First-principles data

Cu at infinite dilution in RuRh3 [Pm-3m] was studied in r2SCAN, where its ΔH_sol(Cu) equals -0.32 eV, its solution enthalpy ΔH_sol of Cu at the solid solubility limit equals -0.32 eV, its change in supercell volume due to one Cu atom equals -1.2 Å3 and its heat of solution at saturation minus that from the element equals 0.00 eV.
Ag12Al11SbSe12S12 [P1] was studied in r2SCANh, where its calculated fundamental gap including spin–orbit effects equals 2.24 eV, its crystal density equals 4.55 g/cm³ and its energy relative to the most stable decomposition products equals 33 meV atom⁻¹.